Crystal  Symmetry  Functional  net magnetization [Bohr magnetons per atom]
orthorhombic BaW₄N₆  Pmm2, no. 25  r2SCAN+rVV10  0.00
tetragonal LaAu₂Al₂  P4/nmm, no. 129  r2SCAN  0.00
orthorhombic K₂CdTe₂  Ibam, no. 72  r2SCAN+rVV10  0.00
monoclinic Bi₂SbO₆  C2/c, no. 15  HSE06  0.00
hexagonal Na₂MgPt₃  P6₃/mmc, no. 194  r2SCAN  0.00
tetragonal BaZrN₂  P4/nmm, no. 129  r2SCAN+rVV10  0.00
hexagonal LuBeAl₂₀B₄₁  P6̄, no. 174  r2SCAN  0.00
cubic Cs₃AsSe₃  P2₁3, no. 198  HSE06+D3  0.00